Calculated properties

NiPdSn2 (space group Pmc21, No. 26) by r2SCAN meta-GGA → enthalpy of formation -0.3 eV per atom
CaRu2O6 (space group P-31m) by r2SCAN meta-GGA → enthalpy of formation -1.7 eV per atom